DFT results

ordered Ge1.5Si1.5N4 [R-3m, No. 166] by PBE+D3(BJ) -> calculated smallest direct gap 2.684 eV
TiSiO4 (titanium orthosilicate) [Cmmm, No. 65], biaxially strained by +0.8% in the (001) plane by hybrid DFT (HSE06) -> calculated smallest direct gap 2.645 eV
ordered Cd0.5Zn0.5S [P-4m2, No. 115], biaxially strained by -4.5% in the (001) plane by hybrid DFT (HSE06) -> calculated smallest direct gap 2.071 eV
MgZnCl4 [C2/m], +3.6% biaxial strain in the (100) plane by HSE06@PBE -> calculated smallest direct gap 5.391 eV
ordered Li0.8Na0.2F [I4/mmm, No. 139] by HSE06+D3(BJ) -> calculated smallest direct gap 10.24 eV
PbGeZrTiO6 [Pmm2, No. 25], in the unit cell of SnPbZrTiO6 by HSE03 -> calculated smallest direct gap 3.861 eV
MoSSe [P-6m2, No. 187] by GFN1-xTB (tight binding) (remark: doubtful: it relaxed to a cell whose proportions differ from the given one's by over 8%) -> calculated smallest direct gap 0.569 eV
ZrSe2 (zirconium(IV) selenide), ultrathin sheet, in the unit cell of PtSe2 by DFT (LDA) -> calculated smallest direct gap 1.001 eV
MoS2 (moly disulfide), ultrathin sheet by hybrid DFT (HSE06) -> calculated smallest direct gap 2.149 eV
SrPbTi2O6 [P4/mmm, No. 123], biaxially strained by +0.75% in the (001) plane by DFT-PBEsol -> calculated smallest direct gap 1.966 eV
Y3ScO6 [R3, No. 146], biaxially strained by +1% in the (10-10) plane by r2SCANh -> calculated smallest direct gap 6.146 eV
Li6Hf2O7 [C2/c, No. 15], +3% (001) biaxial strain, out-of-plane dimension fixed by HSE06@PBE -> calculated smallest direct gap 5.824 eV